First-principles data

At the r²SCAN+rVV10 level, Br3I3LaNaSn (space group P3) shows a volume of 38 Å³ per atom. According to HSE06+D3, BeF2Hg (space group Fd-3m) has a volume of 13 Å³ per atom. At the r²SCAN level, Heusler Ru2SiV shows a volume of 13 Å³ per atom. According to r²SCAN, F2OTi (space group P2/m) has a volume of 14 Å³ per atom. According to GGA-PBEsol, CuNiZn (space group I4mm) has a volume of 11 Å³ per atom. At the r²SCAN+rVV10 level, F3SnTl (space group P4/nmm) shows a volume of 19 Å³ per atom. According to r²SCAN, CdLi5O3 (space group C2/m) has a volume of 10 Å³ per atom. At the r²SCAN+rVV10 level, F3NbO (space group Cmcm) shows a volume of 13 Å³ per atom. At the r²SCAN+rVV10 level, Rb2S2Zn (space group Ibam) shows a volume of 28 Å³ per atom. At the r²SCAN+rVV10 level, FInSe (space group C2/m) shows a volume of 21 Å³ per atom. At the r²SCAN level, MoTc3 (space group Pm-3m) shows a volume of 15 Å³ per atom. At the r²SCAN level, B5CNa (space group P4mm) shows a volume of 10 Å³ per atom.